AgF4Na (#36) by r2SCAN+rVV10 → net magnetization 0.00 μB per atom